[ωB97M-V//r²SCAN+rVV10] fluorinated monoclinic ZrO2(-111), with 18.0 F per nm², reaction ZrCl* + F* + SiCl4(g) → ZrCl2* + SiFCl3(g) at a top Zr atom (originally bonded to 6 F; already out on the surface, 6.4 Å from its lattice site), in a rebuilt form of the surface, 1.33 nm² cell (remark: not checked against measurements; the surface has many rebuilt forms, and lower ones may exist; the surface is metastable, as it has a lower form): reaction energy of the ligand's uptake = -0.26 eV